Calculated properties

DFT-HSE06 run on barium iridate (BaIrO3) (P63mc), (11-20) surface plane, slab thickness = 11.4 Å (remark: doubtful: it includes the strain energy of another functional's geometry) finished: surface energy = 0.53 J/m2